Calculated properties

compound  symmetry  case  functional  remark  calculated bandgap energy [eV]
CrMn2ZnO6  R3, rhombohedral  -0.75% biaxial strain in the (0001) plane  SOGGA11  -  0.00
Cd7BeS6Se2  P3m1  -  GLLB-SC  -  1.69
C4H20B4Cl2N2O6  P-1, triclinic  at 1 GPa  HSE06+D3  -  5.37
alpha-O  C2/m, monoclinic  +2% uniaxial strain along [010], other dimensions held  HISS  doubtful: a control may not isolate what it is meant to, or may not be quite as described  5.69
Ta5Sc  C2/m, monoclinic  -  HISS  -  0.00
C6H14N2  P21/c, monoclinic  -  HSE06+D3  -  5.79
FeCu2Al4  R-3m  R-3m order with 100% unlike pairs  vdW-DF-cx  -  0.00
Mo2SSe3  P3m1, trigonal  -  GW (G0W0 from PBE)  -  1.16
C18H16Se2  P21/c, monoclinic  -  HSE06+D3(BJ)  -  3.29
AuAg3La4  P4/mmm, tetragonal  at 2 GPa  r²SCAN  -  0.00
C4H4N8  P21/c  at 2 GPa  HISS  -  3.68
Co3MnLa2P4  P-4m2, tetragonal  on the lattice of La2MnIr3P4  GGA-PBEsol  -  0.00